Crystal, Symmetry, Case, Functional, Remark, Result
Ca3GeO4Cl2, "Pnma, #62", -, r²SCAN, -, rms displacement along one axis at 0 K (Ca) 0.051 Å; rms displacement along one axis at 0 K (Ge) 0.037 Å; rms displacement along one axis at 0 K (O) 0.059 Å; rms displacement along one axis at 0 K (Cl) 0.066 Å
ZnGe(PO4)2, C2/m, at 300 K, r²SCAN, -, lattice thermal conductivity within one 100 nm grain (a) 3.0 W/(m K); lattice thermal conductivity within one 100 nm grain (b) 4.3 W/(m K); lattice thermal conductivity within one 100 nm grain (c) 2.1 W/(m K)
olivine MnLiAsO4, -, -, r2SCAN+U, -, isochoric specific heat at 298 K 0.656 J/(g K)
Co10Ge3O16, "R-3m, #166", -, r2SCAN+U, -, "rms displacement at 298 K (Co, c) 0.068 Å; rms displacement at 298 K (Co, perpendicular to c) 0.068 Å; rms displacement at 298 K (Ge, c) 0.057 Å; rms displacement at 298 K (Ge, perpendicular to c) 0.057 Å; rms displacement at 298 K (O, c) 0.072 Å; rms displacement at 298 K (O, perpendicular to c) 0.072 Å"
CaMoN3, C2/m, -, r²SCAN, -, highest phonon frequency 991 cm-1; mean phonon frequency 396 cm-1; Debye temperature of the mean phonon frequency 759 K; widest phonon gap 126 cm-1; zero point energy 73.6 meV/atom; isochoric specific heat at 298 K 0.513 J/(g K)
Al2PbO4, "Ama2, #40", -, r²SCAN, -, mean phonon frequency (Pb) 80 cm-1; mean phonon frequency (Al) 480 cm-1; mean phonon frequency (O) 462 cm-1
AlHf4C3, "P63/mmc, #194", -, r²SCAN, -, rms displacement along one axis at 298 K (Hf) 0.050 Å; rms displacement along one axis at 298 K (Al) 0.105 Å; rms displacement along one axis at 298 K (C) 0.060 Å
CaSr2PN, "P4/mmm, #123", hole carriers, r2SCAN+SOC, "The undoped crystal's own electrons and holes change the coefficient by 10 μV/K or more up to 10¹⁹ per cm³ at 900 K, and the second set's often at heavier doping and lower temperature too. Those values hang on the gap, and on giving electrons and holes the same relaxation time. r2SCAN usually makes a gap too narrow. HSE06 gives these bands a gap of 1.06 eV", Seebeck coefficient at 600 K (doping 1e+18 per cm³) 550 μV/K; Seebeck coefficient at 600 K (doping 1e+19 per cm³) 358 μV/K; Seebeck coefficient at 600 K (doping 1e+20 per cm³) 179 μV/K; Seebeck coefficient at 600 K (doping 1e+21 per cm³) 75 μV/K